Calculated properties

crystal & symmetry & method & elastic stiffness constant C$_{11}$ [GPa] & elastic stiffness constant C$_{12}$ [GPa] & elastic stiffness constant C$_{13}$ [GPa] & elastic stiffness constant C$_{33}$ [GPa] & elastic stiffness constant C$_{44}$ [GPa] \\
\hline
PbSi$_{5}$Ge$_{6}$ & P-4m2 & PET-OMAD-S (machine-learned potential) & 120.6 & 31.67 & 51.46 & 99.39 & -17.56 \\